{"formula": "adsorbate-free Mo(110)", "case": "C atom (bonded to 3 H and O; one of 3 alike) of intact adsorbed SiPh(OMe)3, adsorbate coverage of 0.65 per nm²", "xc": "r2SCAN+rVV10", "bond length C-H [Å]": 1.09, "bond length C-O [Å]": 1.45, "height above the adsorbate-free surface's top heavy atom [Å]": 3.2}
{"formula": "bare (10-10) face of AlN", "case": "C atom (in C2H5Zn; bonded to 2 H, C and Zn) of the adsorbed product of the step ZnEt2 → ZnEt* + Et*, adsorbate coverage of 1.08 per nm²", "xc": "r2SCAN+rVV10", "remark": "the product may have lower forms", "bond length C-H [Å]": 1.09, "bond length C-C [Å]": 1.54, "bond length C-Zn [Å]": 1.93, "height above the adsorbate-free surface's top heavy atom [Å]": 3.1}
{"formula": "hydroxylated (1-102)-oriented α-Al₂O₃ slab with 4.1 singly coordinated and 4.1 bridging OH groups per nm²", "case": "C atom (bonded to H, N and C; one of 2 alike) of intact adsorbed pyridine, adsorbate coverage of 0.82 per nm²", "xc": "r2SCAN+rVV10", "bond length C-H [Å]": 1.08, "bond length C-N [Å]": 1.34, "bond length C-C [Å]": 1.39, "height above the adsorbate-free surface's top heavy atom [Å]": 1.0}
{"formula": "bare (110) face of RuAl", "case": "C atom (bonded to H and 2 C) of intact adsorbed NiCp2, adsorbate coverage of 1.00 per nm²", "xc": "r2SCAN+rVV10", "remark": "partly dissociated, with a bond stretched by over 18%", "bond length C-H [Å]": 1.08, "shortest bond length C-C [Å]": 1.40, "longest bond length C-C [Å]": 1.42, "height above the adsorbate-free surface's top heavy atom [Å]": 3.1}
{"formula": "bare β-Si₃N₄ (0001) surface", "case": "C atom (in CH3; bonded to 3 H, and to Si of the surface; one of 2 alike) of reacted AlMe2(OiPr) (split into Al (on N), 2 × CH3 (on Si) and C3H7O (on Si)), adsorbate coverage of 0.67 per nm²", "xc": "r2SCAN+rVV10", "remark": "the surface is metastable, as it has a lower form; other products may be lower", "bond length C-H [Å]": 1.09, "bond length C-Si (to the surface) [Å]": 1.87, "height above the adsorbate-free surface's top heavy atom [Å]": 1.4}
{"formula": "hydroxylated m-HfO₂(-111) slab with 2.3 singly coordinated and 2.3 bridge-bonded OH groups per nm² of surface", "case": "C atom (in C10H14IrO4; bonded to H and 2 C; one of 2 alike) of the adsorbed product of the step O-H* + Ir(acac)3 → O-Ir(acac)2* + Hacac, adsorbate coverage of 0.76 per nm²", "xc": "r2SCAN+rVV10", "remark": "the product may have lower forms", "bond length C-H [Å]": 1.08, "bond length C-C [Å]": 1.40, "height above the adsorbate-free surface's top heavy atom [Å]": 2.1}
{"formula": "trimethylsilylated α-cristobalite SiO₂(101) (2.4 OSiMe3/nm², 2.4 OH/nm²)", "case": "C atom (in a molecule with no bond to the surface; bonded to H, C and N; one of 2 alike) of intact adsorbed 1,3-dimethylimidazol-2-ylidene, adsorbate coverage of 0.61 per nm²", "xc": "r2SCAN+rVV10", "remark": "one of several forms of this termination", "bond length C-H [Å]": 1.08, "bond length C-C [Å]": 1.36, "bond length C-N [Å]": 1.38, "height above the adsorbate-free surface's top heavy atom [Å]": 0.8}
{"formula": "(2×2)-O_hcp/Ru(0001) at θ_O = 0.25", "case": "C atom (bonded to H, 2 C and Mo, and to Ru of the surface) of intact adsorbed Mo(C6H6)2, adsorbate coverage of 0.99 per nm²", "xc": "r2SCAN+rVV10", "remark": "partly dissociated, with a bond stretched by over 18%; at best metastable, as a reacted form is lower; a bond of the surface opens", "bond length C-H [Å]": 1.16, "shortest bond length C-C [Å]": 1.44, "longest bond length C-C [Å]": 1.45, "bond length C-Mo [Å]": 2.20, "bond length C-Ru (to the surface) [Å]": 2.45, "height above the adsorbate-free surface's top heavy atom [Å]": 1.4}
{"formula": "bare (111) face of Cu₂O", "case": "C atom (in C6H16NSi; bonded to 3 H and C; one of 4 alike) of reacted SiH3(NiPr2) (split into C6H16NSi (on Cu and O) and H (on Cu)), adsorbate coverage of 0.81 per nm²", "xc": "r2SCAN+rVV10", "remark": "another termination may be more stable; the surface is metastable, as it has a lower form; includes a rearrangement of the slab; other products may be lower", "bond length C-H [Å]": 1.09, "bond length C-C [Å]": 1.52, "height above the adsorbate-free surface's top heavy atom [Å]": 2.0}
{"formula": "distorted cubic TaN(100) without adsorbates", "case": "C atom (bonded to 2 H, C and Zn, and to Ta of the surface; one of 2 alike) of intact adsorbed ZnEt2, adsorbate coverage of 0.65 per nm²", "xc": "r2SCAN+rVV10", "remark": "the thin slab distorts; the surface is metastable, as it has a lower form", "bond length C-H [Å]": 1.10, "bond length C-C [Å]": 1.53, "bond length C-Zn [Å]": 1.99, "bond length C-Ta (to the surface) [Å]": 2.81, "height above the adsorbate-free surface's top heavy atom [Å]": 2.1}
{"formula": "adsorbate-free W(110)", "case": "C atom (bonded to H and 2 C, and to 2 W of the surface; one of 3 alike) of intact adsorbed (benzene)(1,3-cyclohexadiene)ruthenium, adsorbate coverage of 0.88 per nm²", "xc": "r2SCAN+rVV10", "remark": "partly dissociated, with a bond stretched by over 18%", "bond length C-H [Å]": 1.09, "shortest bond length C-C [Å]": 1.46, "longest bond length C-C [Å]": 1.49, "shortest bond length C-W (to the surface) [Å]": 2.46, "longest bond length C-W (to the surface) [Å]": 2.49, "height above the adsorbate-free surface's top heavy atom [Å]": 2.1}
{"formula": "bare Si(111), with adatoms and rest atoms (2×2)", "case": "C atom (bonded to H and 2 C; C-C 1.36 to 1.49 Å) of intact adsorbed aniline, adsorbate coverage of 0.65 per nm²", "xc": "r2SCAN+rVV10", "remark": "the real surface's full reconstruction is left out", "bond length C-H [Å]": 1.09, "height above the adsorbate-free surface's top heavy atom [Å]": 1.4}